DFT results

| crystal | case | theory | remark | excess stress per surface in the direction of the 5.01 Å cell edge (positive values tensile) [N/m] | excess in-plane normal force per unit width per face perpendicular to the 5.01 Å cell edge (positive in tension) [N/m] | magnitude of the excess shear stress per face along the 5.01 Å cell edge [N/m] |
|---|---|---|---|---|---|---|
| unsupported (101) nanosheet comprising 16 cationic layers of orthorhombic Pca21-HfO2 | bare slab, polar direction along c, face labels follow the polarization of the bulk-truncated structure | r²SCAN+rVV10 | not checked against measurements; the film left that phase as it relaxed, and what it became depends on the search; the phase may yet survive in DFT; a lower form may have been missed | -3.56 | 3.10 | 0.15 |